DFT results

1. Cu3Al [Immm]: r2SCAN CIELAB lightness L* 78, CIELAB a* 29, CIE b* 3, chroma (C*ab) 29
2. KLi2SbI6 [R-3]: r2SCAN Eg (r2SCAN, no SOC) 2.92 eV
3. Ti3GaC2 MAX phase: r2SCAN average interband dielectric loss factor ε″ over the 800–2500 nm band 25
4. Pb2B2O5 [P1]: HSE06 calculated smallest direct band-gap energy Eg,dir 3.91 eV, calculated fundamental gap including spin–orbit effects 3.63 eV, calculated direct band gap with SOC 3.76 eV
5. C10H12S3 [C2/m]: r2SCAN+rVV10 C–H nearest-neighbor distance 1.09 Å, shortest C–C bond length 1.38 Å, C–S nearest-neighbor distance 1.70 Å
6. Nb3GeC [Cmcm]: r2SCAN compression modulus 220 GPa
7. K3Na3MgBr8 [R-3m]: HSE06 calculated smallest direct band-gap energy Eg,dir 5.43 eV, calculated fundamental gap including spin–orbit effects 5.25 eV, calculated direct band gap with SOC 5.25 eV
8. TiNi6In [P-6m2]: r2SCAN average Bader charge of Ti 1.45 e, average Bader charge of Ni -0.34 e, average Bader charge of In 0.58 e
9. Ca2RuF8 [C2/m]: r2SCAN shear modulus μ 27.9 GPa, Young's modulus E 74.3 GPa, lateral contraction ratio ν 0.33, ρ_calc 3.73 g/cm^3, B 72.7 GPa, Ranganathan–Ostoja-Starzewski anisotropy index 4.7
10. Sr3MgCu3 [Cmcm]: r2SCAN worst-axis ρ0λ 37.5 ×10⁻¹⁶ Ω m²
11. Ba2Zn2Al [C2/m]: r2SCAN CIELAB lightness L* 75, CIELAB a* 3, CIE b* 0.00, chroma (C*ab) 3
12. Ni2InSe2S [Cc]: r2SCAN stiffness matrix element C44 23.7 GPa, stiffness matrix element C55 23.3 GPa, stiffness matrix element C66 29.6 GPa, stiffness matrix element C15 11.4 GPa, stiffness matrix element C25 -8.4 GPa, stiffness matrix element C35 5.4 GPa
13. Rb3Pd2O4 [Cmcm]: r2SCAN magnetic moment 0.11 μ_B/atom
14. scheelite-type NaLaMo2O8 [I-4]: r2SCAN stiffness matrix element C16 12.8 GPa
15. CoPdTe4 [C2/m]: r2SCAN+rVV10 stiffness matrix element C44 50.0 GPa, stiffness matrix element C55 30.2 GPa, stiffness matrix element C66 17.3 GPa, stiffness matrix element C15 -14.7 GPa, stiffness matrix element C25 -7.2 GPa, stiffness matrix element C35 -19.0 GPa
16. CaCu3O4 [Pm-3n]: r2SCAN shifted to the HSE06 gap n(0) 2.62, ε∞ 6.86, real part of the complex refractive index at 589 nm 2.94, optical absorption edge at 1 μm⁻¹ (direct transitions only) 2.79 eV, calculated absorption edge offset above Eg 0.39 eV, optical absorption edge at 10 μm⁻¹ (direct transitions only) 2.87 eV